DFT results

## LaAuSi in I41md
r2SCAN results
volume: 23.4 Å³/atom

## CsLiN2H4 in P6222
r2SCAN results
density: 2.98 g/cm³
energy above competing phases: -11 meV/atom
cohesive energy: 3.15 eV/atom

## K3AgO in Pm-3m
r²SCAN+rVV10 results
magnetic moment: 0.00 μB/atom

## PdTc3 in P63/mmc
r2SCAN results
density: 11.64 g/cm³
energy above competing phases: -88 meV/atom
cohesive energy: 5.81 eV/atom
states at Fermi level: 0.40 per eV per atom

## MnBr in R-3m
r²SCAN+U+rVV10 fit to orders, Monte Carlo results
Néel temperature by the fit to orders: 1169 K

## NaPbI3 in R3c
HSE06 results
calculated band gap: 2.92 eV

## LaGdAu2 in Fm-3m
r2SCAN results
magnetic moment: 0.00 μB/atom

## KGe in C2/c
HSE06 results
calculated band gap: 1.44 eV

## VZrCl6 in P-31c
r²SCAN+U+rVV10 results
remark: the magnetic order is undecided
largest atomic moment: 2.45 μB
magnetisation: 0.00 T
lead of parallel spins over the best other order: 0.0 meV per magnetic atom

## Fe3Ti3Ge2Si in P-62m
r2SCAN results
shear modulus: 90 GPa
Young's modulus: 224 GPa

## LiCo3C in Pm-3m
r2SCAN results
volume: 10.6 Å³/atom

## GdNi4Cd in F-43m
r2SCAN results
formation energy: -0.29 eV/atom

## MnSe in P-43m
r2SCAN results
magnetic moment: 1.25 μB/atom

## MnCoK2S4 in P2/c
r2SCAN results
density: 2.72 g/cm³
energy above competing phases: 15 meV/atom
cohesive energy: 3.69 eV/atom

## Li4VI6F in Cm
a test of r²SCAN+U+rVV10's magnetic order (no splitting calculated) results
mean altermagnetic splitting in HSE06: 0.000 eV

## ZnMn3CrS5 in C2
r2SCAN results
formation energy: -0.97 eV/atom

## SrMn5O6 in P31m
r²SCAN+U results
magnetic moment: 0.00 μB/atom

## SrPbLuSbO6 in R3
r2SCAN results
formation energy: -2.50 eV/atom

## Li3Cr3S4I4 in R3m
r²SCAN with spin-orbit coupling in second variation results
orbital moment of the most magnetic atom in r2SCAN: 0.001 μB

## NbNa2F6 in P42/mnm
PBE results
density: 3.07 g/cm³
energy above competing phases: 8 meV/atom
cohesive energy: 4.74 eV/atom

## TlLiF4 in I41/a
r2SCAN results
magnetic moment: 0.00 μB/atom

## Rb2NiPtCl6 in Fm-3m
r²SCAN+rVV10 results
magnetic moment: 0.00 μB/atom

## NiAgF3 in Cmmm
mBJ results
calculated excess of the least direct gap over the band gap in mBJ: 0.08 eV

## Cs2AgCrCl6 in P-3m1
r²SCAN+rVV10 results
volume: 27.6 Å³/atom

## Tl2MgSnSe4 in P42/mcm
HSE06 results
calculated band gap: 1.11 eV

## BOF in Pca21
r²SCAN+D4 results
density: 2.75 g/cm³
energy above competing phases: -15 meV/atom

## HfCs2F6 in P-3m1
G0W0 with the Bethe-Salpeter equation (from r²SCAN) results
calculated optical gap by G0W0 and the Bethe-Salpeter equation: 9.32 eV
energy of the lowest direct exciton by G0W0 and the Bethe-Salpeter equation: 9.32 eV
calculated binding energy of the exciton that the optical gap counts: 2.51 eV

## K2CsP in P63mc
r²SCAN+rVV10 results
magnetic moment: 0.00 μB/atom

## CsAg2F7 in Cmce
r2SCAN results
magnetic moment: 0.00 μB/atom

## Cu2RbBr3 in Cmcm
HSEsol results
formation energy: -0.98 eV/atom

## CdNi4Ho in F-43m
r2SCAN results
formation energy: -0.34 eV/atom

## Pd5Ni3Mn4 in Pmmm
PBE results
largest atomic moment: 3.71 μB
magnetisation: 0.68 T
size of the spin polarisation at Fermi level: 39 %
lead of parallel spins over the best other order: -112 meV per magnetic atom